Computed values

| crystal | symmetry | method | E$_{f}$ [eV atom⁻¹] |
|---|---|---|---|
| IrPtTiMg | F-43m, #216 | SOGGA11 | -0.80 |
| Ni$_{4}$Co$_{4}$As$_{3}$P | I4mm, #107 | HSE | -0.16 |